Simulation summary

DFT (r2SCAN) gives a neutral vacancy on the Ge sublattice (V_Ge) (site 6 of 8) in SiGe2 in P3m1, no. 156 (36 atoms/cell) a mean outward shift of the defect site's first shell of neighbours of -0.351 Å and a largest shift of a host atom of 0.399 Å.
DFT (LDA) predicts that a neutral Sn-on-Ge antisite (site 4 of 5) in SnSi4Ge5 in Cm (30-atom cell) has a mean outward shift of the defect site's first shell of neighbours of 0.129 Å and a largest shift of a host atom of 0.134 Å.
DFT (PBEsol) predicts that a neutral vacancy on the Sr sublattice (V_Sr) in Cd2SrPSb in P3m1, no. 156 (30 atoms/cell) has a mean outward shift of the defect site's first shell of neighbours of -0.051 Å and a largest shift of a host atom of 0.185 Å.
DFT (PBE) predicts that a neutral vacancy on the In sublattice (V_In) in AlGaIn2Sb4 in Pmm2, no. 25 (32 atoms/cell) has a mean outward shift of the defect site's first shell of neighbours of -0.366 Å and a largest shift of a host atom of 0.427 Å.
DFT (PBEsol) predicts that a neutral In-on-Ga antisite (In_Ga) in GaInAsSb in P3m1, no. 156 (36 atoms/cell) has a mean outward shift of the defect site's first shell of neighbours of 0.132 Å and a largest shift of a host atom of 0.139 Å.
DFT (PBEsol) predicts that a neutral Li-on-Ti antisite (Li_Ti) in O1-lithium titanium disulfide (36 atoms/cell) has a mean outward shift of the defect site's first shell of neighbours of 0.031 Å and a largest shift of a host atom of 0.077 Å.
DFT (PBEsol) gives a neutral vacancy on the Ta sublattice (V_Ta) in MoTaN2 in P-3m1, no. 164 (36 atoms/cell) a mean outward shift of the defect site's first shell of neighbours of 0.021 Å and a largest shift of a host atom of 0.111 Å.
DFT (LDA) predicts that a neutral In vacancy in InAlPAs in Pmm2 (32-atom cell) has a mean outward shift of the defect site's first shell of neighbours of -0.314 Å and a largest shift of a host atom of 0.532 Å.
PBE+D3(BJ) gives a neutral vacancy on the In sublattice (V_In) in β-indium monoselenide (32-atom supercell at +1.5% (0001) epitaxial strain) a mean outward shift of the defect site's first shell of neighbours of -0.732 Å and a largest shift of a host atom of 1.354 Å.
DFT (r2SCAN) predicts that a neutral O vacancy in α-cristobalite SiO2 in P41212 (24-atom cell) has a mean outward shift of the defect site's first shell of neighbours of -0.288 Å and a largest shift of a host atom of 0.931 Å.
DFT (PBE) predicts that a neutral H vacancy (next to 2 Ga) in AlGaH6 in Imma (32-atom cell) has a mean outward shift of the defect site's first shell of neighbours of 0.006 Å and a largest shift of a host atom of 0.070 Å.
DFT (r2SCAN) gives a neutral vacancy on the Sr sublattice (V_Sr) in Cu2SrSb2 in P4/nmm, no. 129 (30 atoms/cell) a mean outward shift of the defect site's first shell of neighbours of -0.021 Å and a largest shift of a host atom of 0.051 Å.
DFT (LDA) predicts that a neutral vacancy on the Si sublattice (V_Si) (next to 2 Nb, 4 Pt and 2 Si) in Pt2NbSi3 in Pmc21, no. 26 (24 atoms/cell) has a mean outward shift of the defect site's first shell of neighbours of 0.007 Å and a largest shift of a host atom of 0.170 Å.
DFT (PBE) predicts that a neutral vacancy on the O sublattice (V_O) (next to 1 Ge, 1 Si and 1 Sn) in SnGe2SiO8 in Cmm2, no. 35 (24 atoms/cell) has a mean outward shift of the defect site's first shell of neighbours of -0.080 Å and a largest shift of a host atom of 0.337 Å.
DFT (LDA) gives a neutral vacancy on the O sublattice (V_O) in CuBiSeO in P4/nmm, no. 129 (32 atoms/cell) a mean outward shift of the defect site's first shell of neighbours of -0.040 Å and a largest shift of a host atom of 0.211 Å.
DFT (PBE) gives a neutral vacancy on the Au sublattice (V_Au) in cubic Laves phase PbAu2 (24 atoms/cell) a mean outward shift of the defect site's first shell of neighbours of -0.060 Å and a largest shift of a host atom of 0.069 Å.
DFT (PBEsol) predicts that a neutral vacancy on the As sublattice (V_As) in Mg3Li2As2Se in P4/mmm, no. 123 (32 atoms/cell) has a mean outward shift of the defect site's first shell of neighbours of 0.181 Å and a largest shift of a host atom of 0.513 Å.
DFT (PBEsol) predicts that a neutral vacancy on the O sublattice (V_O) (site 1 of 2) in alpha-boron oxide in P3121, no. 152 (45 atoms/cell) has a mean outward shift of the defect site's first shell of neighbours of -0.291 Å and a largest shift of a host atom of 0.492 Å.
PBE+D3(BJ) predicts that a neutral Ga-on-Se antisite (Ga_Se) (site 1 of 3) in ordered GaSe0.75S0.25 in P3m1, no. 156 (32 atoms/cell) has a mean outward shift of the defect site's first shell of neighbours of 0.026 Å and a largest shift of a host atom of 0.106 Å.
DFT (PBE) predicts that a neutral Al-on-In antisite (Al_In) in ordered In0.25Al0.75N in P3m1, no. 156 (32 atoms/cell) has a mean outward shift of the defect site's first shell of neighbours of -0.192 Å and a largest shift of a host atom of 0.244 Å.
DFT (PBEsol) gives a neutral Ge-on-Si antisite (Ge_Si) in ordered Si0.5Ge0.5 in C2/c, no. 15 (64 atoms/cell) a mean outward shift of the defect site's first shell of neighbours of 0.038 Å and a largest shift of a host atom of 0.039 Å.
PBE+D3(BJ) gives a neutral In-on-Ga antisite (In_Ga) in ordered In0.5Ga0.5Se in P-6m2, no. 187 (32 atoms/cell) a mean outward shift of the defect site's first shell of neighbours of 0.133 Å and a largest shift of a host atom of 0.155 Å.
DFT (PBEsol) gives a neutral O vacancy in BeO in P42/mnm (32-atom cell) a mean outward shift of the defect site's first shell of neighbours of -0.049 Å and a largest shift of a host atom of 0.064 Å.
DFT (r2SCAN) gives a neutral Ti vacancy (site 2 of 3) in Ti4Ge3Si5 in C2 (36-atom cell) a mean outward shift of the defect site's first shell of neighbours of -0.033 Å and a largest shift of a host atom of 0.193 Å.